Relaxed structures from a DFT study of interstitial H near the interface of Al2O3 on cation-terminated In0.5Ga0.5As(001)

They can include metastable forms and reference structures, such as a clean host or a free molecule. Learned potentials proposed many of the starting structures, and made any amorphous part.

A periodic cell (Al58As48Ga28H3In28O98, charge -1), relaxed in r2SCAN:
263
Lattice="11.849 0 0 0 11.7451 0 0.4268 0.5867 31.418" pbc="T T T"
In 6.548 5.621 0.034
In 0.465 0.119 0.063
Ga 9.123 3.133 0.127
O 7.851 10.589 0.133
Ga 2.672 3.284 0.249
In 11.431 6.634 0.296
In 6.132 0.09 0.449
Ga 2.922 9.204 0.865
Ga 8.971 9.292 0.85
As 4.387 4.748 1.514
As 7.654 1.824 1.671
As 10.272 4.729 1.68
As 1.676 1.67 1.846
As 1.56 7.498 1.834
As 7.542 7.479 1.754
As 10.544 10.796 1.89
As 4.433 10.664 2.018
In 0.063 3.239 3.137
In 5.928 3.288 3.085
Ga 9.025 0.384 3.236
Ga 3.115 6.103 3.186
Ga 8.892 6.094 3.256
In 6.01 8.986 3.282
In 0.085 9.138 3.323
Ga 3.012 0.37 3.411
As 1.699 4.665 4.639
As 7.638 10.564 4.632
As 4.465 1.826 4.729
As 10.311 1.865 4.72
As 7.521 4.655 4.699
As 4.338 7.621 4.727
As 10.301 7.597 4.683
As 1.686 10.573 4.8
In 6.039 0.272 6.142
In 0.1 6.153 6.125
Ga 8.96 9.102 6.14
In 11.89 0.34 6.171
Ga 3.044 3.251 6.168
Ga 8.924 3.256 6.189
In 5.976 6.169 6.173
Ga 3.03 9.109 6.229
As 1.667 1.793 7.63
As 7.591 1.762 7.645
As 4.379 4.715 7.646
As 10.32 4.717 7.618
As 1.648 7.638 7.641
As 7.578 7.662 7.619
As 4.417 10.588 7.64
As 10.303 10.579 7.614
Ga 3.03 0.315 9.087
Ga 8.958 0.296 9.102
In 11.903 3.244 9.112
In 5.993 3.252 9.103
Ga 3.015 6.182 9.097
Ga 8.959 6.194 9.074
In 5.985 9.113 9.125
In 11.887 9.114 9.098
As 4.379 1.796 10.549
As 1.633 10.601 10.539
As 10.32 1.756 10.578
As 7.603 4.739 10.552
As 1.62 4.768 10.557
As 4.389 7.614 10.57
As 10.306 7.633 10.57
As 7.593 10.583 10.568
In 6.027 0.367 12.009
Ga 3.002 3.301 11.968
Ga 8.968 3.269 12.022
Ga 2.967 9.084 11.966
Ga 8.935 9.09 12.032
In 11.907 0.293 12.085
In 6.02 6.188 12.076
In 11.88 6.19 12.104
As 4.359 10.582 13.312
As 1.619 1.909 13.441
As 7.602 1.853 13.492
As 4.385 4.698 13.47
As 1.617 7.696 13.542
As 10.287 10.523 13.506
As 10.3 4.692 13.573
As 7.622 7.64 13.567
Ga 3.053 0.377 14.687
In 5.964 9.23 14.844
Ga 8.971 0.339 14.902
Ga 3.017 6.17 14.912
In 5.942 3.245 15.009
In 11.921 3.29 15.114
Ga 8.926 6.098 15.109
In 11.766 9.024 15.106
As 1.55 10.844 16.104
As 4.494 1.491 16.307
As 4.432 7.696 16.274
As 7.454 10.781 16.316
As 10.317 1.678 16.488
As 1.772 4.76 16.496
As 7.495 4.638 16.582
As 10.341 7.436 16.683
Ga 2.841 9.21 17.284
Ga 8.694 9.064 17.497
Ga 3.087 2.931 17.622
In 6.125 6.51 17.898
O 1.361 8.268 17.935
In 0.377 0.545 17.969
Ga 8.806 2.908 18.004
In 6.095 0.406 18.284
In 0.534 6.281 18.333
O 7.282 8.161 18.401
O 1.654 2.107 18.562
O 7.877 1.496 18.916
O 4.397 3.271 18.934
H 9.597 3.767 19.02
O 2.851 10.074 19.023
O 8.77 10.111 19.124
O 4.207 6.163 19.212
H 2.023 6.424 19.382
Al 1.391 9.046 19.51
O 4.368 0.683 19.59
O 0.61 4.516 19.712
O 5.762 10.245 19.713
Al 4.963 4.695 19.753
Al 7.242 9.284 19.784
O 6.553 5.509 19.859
O 11.554 9.32 19.891
O 11.69 11.733 19.894
Al 1.17 2.915 20.056
Al 10.228 10.589 20.119
Al 4.075 10.769 20.131
Al 3.177 6.757 20.547
O 11.649 6.9 20.459
Al 4.394 2.205 20.586
Al 8.076 1.44 20.739
O 11.51 2.421 20.834
O 2.352 8.304 20.829
O 6.335 2.166 20.899
O 9.631 0.437 21.104
O 2.64 2.893 21.059
Al 0.507 5.494 21.151
O 7.301 8.161 21.191
Al 6.392 6.617 21.268
O 4.824 3.972 21.358
Al 11.041 8.3 21.357
O 9.636 9.506 21.429
O 8.644 3.059 21.501
Al 11.49 0.773 21.599
O 2.262 5.627 21.709
O 4.676 6.949 21.706
O 3.233 10.585 21.775
Al 10.377 3.257 21.942
Al 6.818 3.666 21.898
O 7.41 11.896 21.921
O 4.354 1.151 22.172
O 11.05 4.877 22.237
O 1.299 0.886 22.387
Al 3.108 4.115 22.353
O 6.983 5.408 22.419
Al 2.227 9.169 22.387
Al 8.557 8.52 22.526
O 0.418 8.975 22.523
Al 6.045 1.073 22.59
O 9.958 7.373 22.558
Al 9.043 11.457 22.806
Al 2.918 12.058 22.832
O 10.937 11.388 23.008
O 11.068 2.322 23.282
O 6.599 2.673 23.342
Al 4.101 6.667 23.397
Al 10.369 5.966 23.509
O 1.679 3.756 23.579
O 4.183 4.886 23.567
O 2.971 8.024 23.561
O 8.603 9.942 23.686
Al 1.09 2.055 23.777
Al 11.891 10.173 23.803
O 7.631 7.672 23.863
O 8.902 1.133 23.957
O 1.88 10.263 24.041
Al 7.336 5.961 24.077
O 8.996 5.153 24.278
O 2.833 1.275 24.355
O 6.224 12.187 24.362
O 11.844 6.295 24.479
Al 7.388 1.754 24.587
O 5.275 6.837 24.699
Al 1.287 5.035 24.806
Al 10.363 1.677 24.91
Al 2.475 8.886 25.047
Al 8.212 8.924 25.11
O 12.142 1.448 25.24
O 11.096 9.528 25.238
O 6.746 4.822 25.281
Al 4.87 4.874 25.257
O 2.767 5.704 25.437
O 6.382 9.542 25.405
O 9.52 7.551 25.569
Al 8.503 4.129 25.734
Al 11.455 7.726 25.703
O 10.216 3.321 25.817
Al 6.101 11.23 25.844
Al 3.715 1.522 25.878
O 4.551 3.143 25.949
Al 5.426 8.153 25.898
O 7.816 2.498 26.078
O 1.316 8.233 26.178
O 3.767 8.739 26.214
O 9.789 12.227 26.285
O 1.009 4.24 26.38
O 4.61 11.854 26.525
O 8.635 9.687 26.699
Al 10.337 10.487 26.687
Al 0.775 1.057 26.854
O 4.59 5.412 27.032
O 2.426 1.509 27.137
Al 11.38 3.646 27.131
Al 2.623 5.063 27.127
Al 9.409 6.639 27.067
O 11.172 6.558 27.08
O 6.595 7.479 27.097
O 12.135 11.175 27.073
O 6.983 12.024 27.21
O 8.751 5.03 27.274
Al 8.491 1.258 27.365
Al 2.634 8.075 27.605
Al 4.912 3.695 27.724
O 11.568 2.051 27.901
Al 7.662 8.835 28.037
O 1.934 6.445 28.063
Al 5.646 6.345 28.181
O 10.855 9.44 28.216
O 3.155 3.805 28.292
Al 5.445 12.123 28.334
O 4.961 2.105 28.43
O 4.191 7.6 28.449
O 8.856 2.656 28.544
O 6.325 4.611 28.536
Al 12.117 6.191 28.488
O 8.885 7.456 28.475
O 6.103 9.724 28.47
Al 12.235 10.416 28.629
Al 8.058 4.208 28.748
O 11.727 4.484 28.734
O 1.984 9.527 28.69
Al 3.125 1.964 28.765
O 9.236 12.038 28.835
O 3.748 11.914 29.145
Al 10.555 1.4 29.242
Al 10.012 8.473 29.468
Al 5.224 8.591 29.458
O 8.464 9.494 29.531
O 11.429 7.176 29.71
O 11.749 11.759 29.737
O 6.216 7.137 29.78
Al 3.048 10.485 29.757
Al 8.061 11.147 29.784
O 6.525 12.051 29.831
O 1.745 2.116 29.93
Al 0.65 3.515 30.035
O 8.369 4.746 30.461
O 10.908 2.652 30.603
O 4.21 9.416 30.607
H 4.16 3.193 30.739
O 1.505 4.628 31.081
O 10.47 8.83 31.193
O 2.15 10.795 31.24

A periodic cell (Al58As48Ga28H3In28O98, charge -1), relaxed in r2SCAN:
263
Lattice="11.849 0 0 0 11.7451 0 0.4268 0.5867 31.418" pbc="T T T"
In 6.546 5.624 0.018
In 0.472 0.123 0.052
Ga 9.114 3.138 0.099
O 7.879 10.594 0.127
Ga 2.672 3.309 0.243
In 11.452 6.605 0.276
In 6.147 0.071 0.455
Ga 8.984 9.279 0.84
Ga 2.925 9.181 0.861
As 4.401 4.742 1.52
As 7.667 1.816 1.662
As 10.276 4.715 1.667
As 7.551 7.468 1.748
As 1.694 1.666 1.831
As 1.569 7.474 1.833
As 10.561 10.781 1.881
As 4.444 10.636 2.014
In 0.068 3.22 3.128
In 5.942 3.271 3.084
Ga 9.04 0.366 3.227
Ga 3.127 6.086 3.193
Ga 8.902 6.077 3.248
In 6.02 8.964 3.288
In 0.097 9.119 3.317
Ga 3.024 0.35 3.401
As 1.712 4.637 4.638
As 7.658 10.54 4.63
As 4.482 1.798 4.724
As 10.329 1.837 4.72
As 7.542 4.63 4.699
As 4.357 7.592 4.738
As 10.319 7.572 4.681
As 1.704 10.546 4.798
In 6.056 0.242 6.143
In 0.116 6.124 6.127
Ga 8.98 9.072 6.14
In 11.908 0.308 6.174
Ga 3.06 3.217 6.166
Ga 8.942 3.225 6.192
In 5.996 6.133 6.182
Ga 3.047 9.078 6.236
As 1.692 1.753 7.634
As 10.345 4.68 7.623
As 7.604 7.626 7.622
As 10.328 10.54 7.622
As 4.442 10.551 7.644
As 7.612 1.724 7.652
As 4.404 4.668 7.652
As 1.672 7.595 7.652
Ga 3.055 0.273 9.094
Ga 8.979 0.252 9.112
In 6.011 3.2 9.121
In 11.927 3.202 9.116
Ga 3.044 6.13 9.109
Ga 8.984 6.155 9.079
In 6.011 9.071 9.13
In 11.912 9.071 9.109
As 1.67 10.55 10.547
As 4.41 1.731 10.575
As 10.348 1.711 10.584
As 1.662 4.698 10.574
As 7.625 4.697 10.556
As 4.423 7.563 10.578
As 10.339 7.58 10.583
As 7.618 10.533 10.584
In 6.045 0.292 12.048
Ga 3.032 3.222 12.006
Ga 8.99 3.226 12.02
Ga 3.012 9.036 11.977
Ga 8.961 9.032 12.043
In 11.941 0.243 12.085
In 6.048 6.136 12.095
In 11.929 6.133 12.106
As 4.405 10.484 13.374
As 1.661 1.809 13.488
As 7.63 1.807 13.492
As 4.417 4.638 13.493
As 1.669 7.64 13.546
As 10.318 10.475 13.501
As 10.351 4.63 13.564
As 7.654 7.584 13.59
Ga 3.079 12.003 14.756
Ga 8.991 0.284 14.896
Ga 3.055 6.115 14.934
In 6.014 9.143 14.941
In 5.971 3.176 15.031
In 11.935 3.203 15.121
Ga 8.997 6.049 15.093
In 11.812 8.982 15.074
As 1.606 10.695 16.21
As 4.506 1.439 16.345
As 7.487 10.778 16.332
As 4.492 7.554 16.374
As 10.362 1.574 16.499
As 7.606 4.554 16.546
As 1.778 4.698 16.484
As 10.374 7.44 16.676
Ga 2.893 9.037 17.412
Ga 3.061 2.875 17.625
Ga 8.778 9.129 17.559
In 6.327 6.418 17.879
In 0.412 0.461 18.032
Ga 8.866 2.839 17.999
O 1.532 7.967 18.144
In 6.097 0.397 18.341
In 0.45 6.181 18.27
O 7.407 8.109 18.308
O 1.589 2.125 18.564
O 7.868 1.512 18.934
O 4.318 3.275 18.942
H 9.674 3.726 18.983
O 2.79 10.007 19.078
O 8.712 10.099 19.177
O 3.456 5.983 19.488
O 4.26 0.711 19.593
Al 1.346 8.938 19.588
O 5.735 10.366 19.632
O 0.729 4.64 19.736
Al 6.988 9.097 19.745
Al 4.615 4.761 19.786
O 6.201 5.55 19.796
O 11.501 9.337 19.807
H 5.519 7.903 19.895
O 11.648 11.759 19.955
Al 1.149 2.968 20.053
Al 10.165 10.634 20.127
Al 4.017 10.792 20.123
O 11.835 6.994 20.465
Al 4.346 2.221 20.589
Al 8.032 1.494 20.762
O 11.475 2.508 20.808
O 6.275 2.203 20.89
O 2.308 8.3 20.935
Al 3.174 6.806 20.956
O 9.595 0.515 21.128
O 2.581 2.928 21.086
Al 0.502 5.536 21.227
Al 6.178 6.803 21.194
O 7.365 8.199 21.251
Al 11.05 8.374 21.346
O 4.731 3.985 21.393
O 8.587 3.125 21.479
O 9.695 9.611 21.5
Al 11.44 0.851 21.624
O 3.215 10.614 21.788
Al 10.314 3.306 21.928
Al 6.705 3.751 21.861
O 7.371 11.96 21.947
O 2.162 5.662 21.954
O 4.568 6.888 22.018
O 4.312 1.191 22.184
O 11 4.926 22.207
O 6.915 5.504 22.307
O 1.269 0.923 22.389
Al 3.093 4.086 22.427
O 9.974 7.423 22.496
Al 8.571 8.583 22.528
O 0.401 9.088 22.512
Al 2.209 9.237 22.45
Al 6.003 1.132 22.595
Al 9.009 11.507 22.811
Al 2.885 12.085 22.838
O 10.896 11.491 23.07
O 11.04 2.357 23.247
O 6.548 2.745 23.33
Al 10.332 6.033 23.475
O 1.634 3.762 23.608
O 2.916 8.107 23.64
O 4.174 4.751 23.706
O 8.585 9.999 23.708
Al 1.065 2.077 23.777
Al 3.861 6.567 23.764
Al 11.856 10.256 23.808
O 7.666 7.711 23.877
O 8.86 1.2 23.952
Al 7.299 6.011 23.98
O 1.851 10.361 24.066
O 8.988 5.19 24.209
O 6.182 0.515 24.383
O 2.822 1.3 24.363
O 11.796 6.363 24.444
Al 7.353 1.829 24.579
Al 1.227 5.114 24.734
O 5.305 6.819 24.74
Al 10.345 1.692 24.881
Al 2.444 8.997 25.094
Al 8.21 8.957 25.114
O 12.122 1.477 25.232
Al 5.076 4.684 25.234
O 6.838 4.816 25.222
O 11.076 9.572 25.231
O 2.667 5.948 25.27
O 6.382 9.573 25.407
O 9.531 7.591 25.577
Al 8.563 4.169 25.687
Al 11.443 7.779 25.7
O 10.262 3.373 25.78
Al 6.107 11.259 25.842
Al 3.727 1.484 25.875
Al 5.433 8.172 25.883
O 4.664 3.048 25.969
O 7.85 2.545 26.066
O 1.286 8.327 26.215
O 3.767 8.775 26.222
O 9.783 0.509 26.269
O 1.068 4.311 26.319
O 4.603 11.826 26.55
O 8.627 9.713 26.711
Al 10.324 10.516 26.686
Al 0.774 1.069 26.834
O 4.575 5.375 26.915
Al 2.657 5.121 27.015
O 2.429 1.508 27.125
Al 11.444 3.678 27.085
O 11.185 6.568 27.056
Al 9.421 6.659 27.059
O 6.6 7.495 27.092
O 12.132 11.193 27.061
O 8.757 5.052 27.247
O 6.975 12.065 27.21
Al 8.489 1.286 27.348
Al 2.636 8.108 27.594
Al 4.894 3.679 27.731
O 11.583 2.083 27.873
O 1.959 6.463 27.993
Al 7.665 8.842 28.041
Al 5.632 6.345 28.127
O 3.14 3.827 28.214
O 10.858 9.458 28.21
Al 5.441 12.126 28.35
O 4.197 7.577 28.417
O 4.947 2.111 28.478
O 8.859 2.671 28.534
O 6.31 4.622 28.477
Al 12.15 6.211 28.451
O 8.898 7.463 28.476
O 6.104 9.723 28.479
Al 0.391 10.432 28.616
Al 8.055 4.224 28.709
O 11.771 4.504 28.692
O 1.988 9.54 28.691
Al 3.113 1.973 28.755
O 9.248 12.054 28.816
Al 10.56 1.433 29.213
O 3.74 11.917 29.152
Al 5.223 8.574 29.443
Al 10.028 8.48 29.46
O 8.477 9.503 29.53
O 11.471 7.191 29.683
O 11.762 11.786 29.717
O 6.208 7.116 29.757
Al 3.051 10.486 29.764
Al 8.084 11.159 29.777
O 6.537 12.048 29.834
O 1.75 2.143 29.922
Al 0.657 3.541 30.016
O 8.353 4.747 30.433
O 10.911 2.682 30.574
O 4.201 9.391 30.594
H 4.149 3.256 30.7
O 1.502 4.655 31.075
O 10.48 8.808 31.189
O 2.155 10.789 31.249

A periodic cell (Al58As48Ga28H3In28O98, charge -1), relaxed in r2SCAN:
263
Lattice="11.849 0 0 0 11.7451 0 0.4268 0.5867 31.418" pbc="T T T"
In 6.532 5.621 0.012
In 0.453 0.118 0.05
Ga 9.102 3.13 0.099
O 7.853 10.575 0.119
Ga 2.651 3.308 0.232
In 11.43 6.604 0.266
In 6.132 0.069 0.442
Ga 8.969 9.274 0.837
Ga 2.912 9.19 0.864
As 4.379 4.749 1.51
As 7.647 1.816 1.657
As 10.258 4.718 1.665
As 7.532 7.47 1.746
As 1.674 1.674 1.826
As 1.547 7.482 1.827
As 10.539 10.785 1.877
As 4.428 10.651 2.012
In 0.056 3.234 3.126
In 5.925 3.284 3.075
Ga 9.022 0.377 3.225
Ga 3.11 6.1 3.186
Ga 8.887 6.088 3.246
In 6.006 8.979 3.282
In 0.081 9.131 3.314
Ga 3.009 0.369 3.398
As 1.694 4.659 4.636
As 7.638 10.56 4.629
As 4.463 1.822 4.722
As 10.31 1.857 4.714
As 7.521 4.649 4.694
As 4.337 7.614 4.731
As 10.297 7.593 4.678
As 1.685 10.568 4.792
In 6.041 0.272 6.139
In 0.101 6.154 6.122
Ga 8.963 9.1 6.139
In 11.893 0.336 6.17
Ga 3.045 3.246 6.165
Ga 8.927 3.252 6.186
In 5.981 6.163 6.175
Ga 3.031 9.107 6.23
As 1.674 1.786 7.632
As 7.594 1.761 7.647
As 4.387 4.705 7.648
As 10.327 4.715 7.617
As 1.651 7.633 7.647
As 7.584 7.66 7.621
As 4.421 10.587 7.64
As 10.308 10.577 7.619
Ga 3.039 0.312 9.095
Ga 8.965 0.3 9.108
In 5.998 3.244 9.116
In 11.913 3.245 9.112
Ga 3.027 6.174 9.1
Ga 8.972 6.197 9.076
In 5.993 9.114 9.127
In 11.895 9.115 9.107
As 4.391 1.782 10.574
As 10.331 1.764 10.584
As 1.647 4.746 10.568
As 7.612 4.742 10.552
As 4.395 7.614 10.571
As 10.324 7.628 10.582
As 1.647 10.601 10.55
As 7.598 10.587 10.574
In 6.037 0.353 12.043
Ga 3.019 3.281 12.005
Ga 8.982 3.286 12.026
Ga 2.983 9.081 11.98
Ga 8.946 9.097 12.032
In 11.93 0.309 12.09
In 6.034 6.194 12.074
In 11.924 6.186 12.105
As 4.372 10.556 13.355
As 1.639 1.892 13.502
As 7.62 1.868 13.497
As 4.412 4.699 13.489
As 10.309 10.536 13.492
As 10.328 4.712 13.571
As 7.629 7.647 13.559
As 1.638 7.701 13.565
Ga 3.055 0.324 14.753
Ga 8.981 0.334 14.889
Ga 3.057 6.183 14.926
In 5.996 9.218 14.891
In 5.967 3.248 15.037
In 11.886 3.275 15.135
Ga 9.029 6.201 15.103
In 11.733 9.006 15.102
As 1.562 10.756 16.182
As 4.522 1.478 16.334
As 7.469 10.823 16.316
As 4.484 7.641 16.354
As 10.358 1.622 16.512
As 7.644 4.612 16.53
As 1.819 4.711 16.481
As 10.405 7.454 16.749
Ga 2.915 9.173 17.392
Ga 8.768 9.126 17.463
Ga 3.086 2.885 17.635
In 6.368 6.492 17.789
In 0.42 0.519 18.04
Ga 8.889 2.89 18.018
O 1.587 8.077 18.162
In 6.127 0.451 18.314
O 7.346 8.213 18.346
O 1.631 2.143 18.614
In 1.202 6.093 18.615
O 7.912 1.527 18.926
O 4.301 3.369 18.961
H 9.67 3.78 19.016
O 2.795 10.152 19.067
O 8.779 10.158 19.113
O 3.268 6.019 19.549
O 4.319 0.747 19.579
Al 1.359 9.089 19.584
H 4.72 8.318 19.71
Al 7.232 9.327 19.732
O 5.838 10.433 19.666
O 6.012 5.844 19.766
O 11.489 9.278 19.81
Al 4.529 4.844 19.851
O 0.916 4.582 20.006
O 11.726 11.697 19.966
Al 10.221 10.6 20.125
Al 4.086 10.823 20.134
Al 1.229 2.891 20.166
Al 3.687 7.409 20.534
Al 4.426 2.238 20.602
O 11.952 6.926 20.564
Al 8.088 1.456 20.751
O 11.507 2.445 20.814
O 6.336 2.159 20.886
O 2.292 8.366 20.91
O 9.634 0.453 21.107
O 2.681 2.86 21.168
O 7.272 8.215 21.157
Al 6.296 6.713 21.329
Al 11.066 8.289 21.332
O 4.832 3.985 21.371
O 9.652 9.523 21.432
O 8.642 3.073 21.496
Al 0.678 5.559 21.453
Al 11.457 0.802 21.646
O 3.259 10.592 21.8
Al 10.377 3.275 21.941
Al 6.747 3.656 21.892
O 4.646 6.924 21.933
O 7.415 11.893 21.919
O 4.38 1.146 22.174
O 11.073 4.876 22.286
O 7.011 5.41 22.303
O 2.23 5.653 22.346
O 1.293 0.856 22.386
Al 3.096 4.025 22.513
O 9.927 7.346 22.455
Al 8.544 8.529 22.481
O 0.375 9.034 22.52
Al 2.191 9.22 22.467
Al 6.055 1.047 22.604
Al 9.025 11.447 22.807
Al 2.937 12.072 22.813
O 10.895 11.407 23.052
O 11.053 2.258 23.24
O 6.591 2.659 23.343
Al 10.328 5.994 23.486
Al 3.728 6.461 23.588
O 2.94 8.095 23.621
O 1.644 3.626 23.667
O 4.244 4.666 23.681
O 8.575 9.923 23.671
Al 1.08 1.967 23.808
O 7.606 7.647 23.8
Al 11.847 10.19 23.827
O 8.867 1.123 23.959
Al 7.334 5.933 23.997
O 1.822 10.297 24.08
O 8.993 5.129 24.221
O 2.842 1.23 24.358
O 11.787 6.342 24.45
O 6.21 12.169 24.376
Al 7.363 1.744 24.606
Al 1.228 5.061 24.685
O 5.202 6.728 24.681
Al 10.341 1.631 24.891
Al 2.443 8.931 25.089
Al 8.172 8.895 25.083
O 12.108 1.378 25.241
Al 5.039 4.768 25.246
O 6.829 4.795 25.249
O 11.042 9.518 25.242
O 2.672 5.854 25.257
O 6.347 9.497 25.37
O 9.472 7.527 25.535
Al 8.549 4.111 25.702
Al 11.433 7.736 25.697
O 10.245 3.306 25.774
Al 5.382 8.084 25.819
Al 6.089 11.184 25.848
Al 3.728 1.479 25.876
O 4.635 3.063 25.966
O 7.834 2.495 26.079
O 1.273 8.279 26.209
O 3.75 8.719 26.235
O 1.023 4.29 26.301
O 9.761 12.206 26.282
O 4.598 11.807 26.538
O 8.59 9.662 26.682
Al 10.294 10.468 26.692
Al 0.76 1.015 26.853
O 4.545 5.377 26.948
Al 2.618 5.085 26.999
Al 9.381 6.626 27.043
O 2.413 1.481 27.113
Al 11.424 3.637 27.077
O 11.143 6.563 27.057
O 6.546 7.454 27.064
O 12.11 11.143 27.076
O 6.963 12.012 27.205
O 8.756 5.004 27.251
Al 8.471 1.242 27.362
Al 2.613 8.071 27.607
Al 4.872 3.664 27.721
O 11.564 2.044 27.873
O 1.923 6.428 27.987
Al 7.616 8.808 28.018
Al 5.596 6.33 28.145
O 3.109 3.798 28.206
O 10.815 9.428 28.216
Al 5.417 12.098 28.337
Al 12.113 6.182 28.443
O 4.928 2.088 28.462
O 8.832 2.635 28.546
O 6.291 4.603 28.486
O 8.851 7.433 28.454
O 4.154 7.552 28.463
O 6.063 9.703 28.452
Al 12.203 10.393 28.635
Al 3.093 1.953 28.744
Al 8.032 4.195 28.716
O 11.74 4.473 28.681
O 1.954 9.505 28.707
O 9.227 12.02 28.825
O 3.713 11.895 29.137
Al 10.536 1.405 29.219
Al 5.195 8.567 29.445
Al 9.977 8.445 29.452
O 8.427 9.468 29.515
O 11.421 7.153 29.68
O 11.736 11.759 29.726
O 6.203 7.119 29.751
Al 3.023 10.47 29.761
Al 8.051 11.126 29.772
O 6.51 12.022 29.825
O 1.731 2.123 29.916
Al 0.638 3.522 30.006
O 8.339 4.735 30.433
O 10.894 2.663 30.575
O 4.189 9.396 30.601
H 4.134 3.258 30.693
O 1.478 4.643 31.06
O 10.451 8.8 31.173
O 2.136 10.787 31.249
